First-principles data

(010)-oriented Hf3Ni2Si4 surface [C2/m], t_film = 7.8 Å
functional: DFT-PBEsol
surface energy γ: 2.13 J/m2

(001)-oriented NiAu2Sn4 surface [C2/m], t_film = 17.3 Å
functional: PET-OMat-S (machine-learned potential)
surface energy γ: 0.72 J/m2

(11-20)-oriented In3Te surface [R-3m], t_film = 8.2 Å
functional: DFT-HSE06
remark: doubtful: it includes the strain energy of another functional's geometry
surface energy γ: 0.28 J/m2

(110)-oriented La2AgCu surface [P4/mmm], t_film = 13.1 Å
functional: PET-OMAD-S (machine-learned potential)
surface energy γ: 0.73 J/m2

(001)-oriented Ta3Al surface [Cmcm], t_film = 4.7 Å
functional: optB88-vdW
remark: doubtful: it includes the strain energy of another functional's geometry
surface energy γ: 2.32 J/m2

(110)-oriented Ti3MoNi2 surface [P4/mmm], t_film = 6.6 Å
functional: DFT-HSE06
remark: doubtful: it includes the strain energy of another functional's geometry
surface energy γ: 2.16 J/m2

(100)-oriented Sn3Si6C surface [Imm2], t_film = 7.8 Å
functional: DFT-PBEsol
surface energy γ: 0.76 J/m2

(100)-oriented Nb2WTiO8 surface [Cmmm], t_film = 3.4 Å
functional: DFT-PBEsol
surface energy γ: 1.38 J/m2

(11-20)-oriented Sr2SbBr surface [R-3m], t_film = 7.1 Å
functional: DFT-PBEsol
surface energy γ: 0.63 J/m2

(100)-oriented CdHg2S3 surface [I-4m2], t_film = 8.3 Å
functional: WC
remark: doubtful: it includes the strain energy of another functional's geometry
surface energy γ: 0.28 J/m2

(100)-oriented Mn3Co4Ga surface [I4/mmm], t_film = 6.0 Å
functional: DFT-r2SCAN
surface energy γ: 2.19 J/m2

Ti4C3Bi [R-3m], (11-20) surface, 6.3 Å film
functional: DFT-r2SCAN
surface energy γ: 2.28 J/m2

(100)-oriented Ba2AgO4 surface [I4/mmm], t_film = 10.3 Å
functional: DFT-r2SCAN
surface energy γ: 0.91 J/m2

(101)-oriented Pt2Ni5 surface [I4/mmm], t_film = 7.9 Å
functional: SevenNet-l3i5 (machine-learned potential)
surface energy γ: 2.20 J/m2

Pt2ZnSi2 [C2/m], (110) surface, 16.5 Å film
functional: PET-OMat-S (machine-learned potential)
surface energy γ: 1.18 J/m2

(100)-oriented Au2InSn surface [Pmmn], t_film = 8.5 Å
functional: DFT-r2SCAN
surface energy γ: 0.77 J/m2